Computed values

1. amorphous SiO$_2$ with 4.1 × 10¹⁴ F atoms/cm², etch step (*O)SiF3 + CHF3(g) → *OCHF2 + SiF4(g) (CHF3 breaking the last Si-O back bond; once the site has reacted with 2 HF), reaction site: Si, initial bonds to F: 1.56, 1.57 and 1.57 Å, to O: 1.60 Å, bond broken: 1.60 Å, cell area: 1.45 nm²: r2SCAN+rVV10 (remark: one edge is a state of the slab's back; one patch of a glass that a learned potential made; one site of one small amorphous model; the surface is metastable, as it has a lower form) lowest unoccupied energy level of the slab relative to vacuum after the reaction step and removal of any gaseous product -1.93 eV